Computed values

V2Sb(PO4)3 [C2/c] | r²SCAN+U | mean electron effective mass: 8.50 electron masses
Cu10HfLa [Pmmm] | r2SCAN | resistivity times mean free path along worst axis: 15.4 ×10⁻¹⁶ Ω m²